DFT results

[r2SCAN ΔSCF] molybdenite (molybdenum(IV) sulfide) (space group P63/mmc), P incorporated on the S sublattice adjacent to N incorporated on the S sublattice (P_{S}–N_{S}), 2H polytype, at the measured lattice, charge 0, atom: N with 3 Mo at 2.00 Å and 1 P at 2.02 Å, part of the defect (remark: such values missed their lab check): N 1s BE shift referenced to the nitrogen-on-sulfur defect with charge -1 = 2.16 eV, N 1s initial-state CLS vs. N_S (q = -1) = 2.08 eV, final-state relaxation contribution to the N 1s BE shift (reference: N on the S sublattice at charge -1) = 0.08 eV
[ωB97M-V//ωB97X-D3(BJ)] the gas-phase dissociation PO(OH)⁻ → PO⁻ + OH (remark: not checked against measurements): 0 K dissociation energy = 4.00 eV
[r2SCAN+rVV10] initially adsorbate-free β-Si3N4(0001) surface in a rearranged configuration, with N atoms replaced at an areal density of 0.7 nm⁻², each by 3 F, surface unit cell of 1.50 nm² (remark: a rebuilt layer, which a real surface needn't reach): highest occupied state of the slab's upper half relative to the vacuum level = -6.66 eV, LUMO energy of the top half of the slab with respect to the vacuum level = -3.46 eV
[PBE0-D3(BJ)//ωB97X-D3(BJ)] gaseous Ru(cod), name: (1,5-cyclooctadiene)ruthenium (remark: not checked against measurements): vertical IP = 6.15 eV, adiabatic ionisation potential (AIP) = 6.06 eV
[PBEsol ΔSCF on r2SCAN+rVV10 geometries] bare Cu(111), Ru atom (bonded to 7 C) of intact adsorbed tricarbonyl(1,3-cyclohexadiene)ruthenium, coverage 1.14 per nm² (remark: not checked against measurements; at best metastable, as a reacted form is lower; less sure for a transition metal in a compound): core-level Ru 3d5/2 binding-energy shift (relative to Ru bonded to 7 C in gaseous Ru(chd)(CO)3, after adding the adsorbate-free surface's work function) = -1.39 eV
[optB88-vdW on rev-vdW-DF2 geometries] bare Mo(110) surface, ordered monolayer of the sulfonic acid C4H10O3S (R-SO3H → RSO3* + ½ H2, R = butyl) (remark: not checked against measurements; a small difference, which magnifies errors): reaction energy ΔEr per molecule inserted into the monolayer (from 3.58 to 4.09 molecules/nm², negative if downhill) = -3.3 eV, reaction energy ΔEr per molecule inserted into the monolayer (from 4.09 to 4.77 molecules/nm², negative if downhill) = -3.0 eV
[ωB97M-V/SMD//B3LYP-D4] breaking of the Si-O bond in a cluster model of SiO2, Si(OH)3-OSi(OH)3, on reaction with H2PO4⁻ in the aqueous phase, microsolvated by 3 extra waters, 1 mol/L etchant, associative route (remark: this method missed its lab check): gas-phase electronic energy term in the Gibbs free energy barrier ΔG‡ at 25 °C = 41.4 kJ mol⁻¹, implicit solvation contribution to the free energy barrier at 25 °C = 24.1 kJ mol⁻¹, ΔZPE‡ at 25 °C = -5.0 kJ mol⁻¹, thermal enthalpy part of the Gibbs energy barrier at 25 °C = -4.1 kJ mol⁻¹, entropic contribution (−TΔS‡) to the Gibbs free energy of activation at 25 °C = 9.5 kJ mol⁻¹
[B2GP-PLYP-D3(BJ)//ωB97X-D3(BJ)] unimolecular gas-phase decomposition of CF3SO3H to SO2(OH) + CF3, parent molecule: trifluoromethanesulfonic acid (remark: not checked against measurements): bond dissociation energy D_0 = 2.76 eV
[r2SCAN+rVV10] amorphous HfF4, reaction Hf* + 4 F* + 2 SiI4(g) → Hf vacancy + HfF2I2(g) + 2 SiFI3(g) at a top Hf atom (originally bonded to 6 F), surface unit cell of 1.39 nm² (remark: this method missed its lab check on which materials etch; one site of one small amorphous model): overall reaction energy per removed atom = 2.49 eV
[r2SCAN + Boltzmann transport with a constant mean free path] Cs5Cd2Tl11 (space group Amm2), r2SCAN-optimized geometry with lattice parameters a < c < b (remark: this method missed its lab check; so anisotropic that a polycrystal's value can lie far from the mean): Hall carrier density at 295 K from the absolute value of the average Hall coefficient = 0.0691 ×10²² cm⁻³, μH/λ at 295 K (mean free path λ in nm) = 14.4 cm2/V·s
[LAK on r2SCAN geometries] amorphous InGaZnO4, In atom (bonded to 4 O and 1 H; to 5 O without the defect; 1.88 Å from the defect) at interstitial H (charge -1; as H on metal; nearest metals Ga at 1.8 Å, In at 1.9 Å, Ga at 2.7 Å, Zn at 3.0 Å and In at 3.1 Å) (remark: such values missed their lab check, which had only other elements; a learned potential made the glass; usually not the lowest form at this charge): quadrupole coupling constant C_Q of ¹¹⁵In = -204 MHz
[PBE0-D3(BJ)//ωB97X-D3(BJ)] gas-phase proton-transfer reaction Al(CH3)2Cl + N2H4 → Al(NH2NH)(CH3)Cl + CH4: ΔH_rxn at 298 K = -99.6 kJ mol⁻¹